Calculated properties

compound	system	theory	remark	d(F–Ti_surf) [angstrom]	height z (z = 0 at the top heavy atom of the adsorbate-free surface) [angstrom]
bare TiN(100)	F atom (bonded to Ti of the surface; one of 3 alike) of reacted NF3 (split into N (on N and Ti) and 3 × F (on Ti)), coverage 0.86 per nm²	r2SCAN+rVV10	other products may be lower	1.80	1.9
pristine C54 TiSi$_2$(001)	F atom (bonded to Ti of the surface) of adsorbed atomic F, coverage 0.64 per nm²	r2SCAN+rVV10	the thin slab distorts; the surface is metastable, as it has a lower form	1.80	1.9